First-principles data

tetragonal ordered Sn0.5Si0.5O2 [I41md] was studied in DFT-r2SCAN (remark: doubtful: the cell and its end members may not have kept one structure), where its mixing enthalpy with respect to P42/mnm SnO2 and P42/mnm SiO2 equals 142 meV/atom.